cadmium orthosilicate [P-3m1] by DFT (PBEsol) => volume per atom 13.1 Å³/atom
In3GaSe3S [Cm], +1% uniaxial strain along [001] by rVV10 => volume per atom 28.7 Å³/atom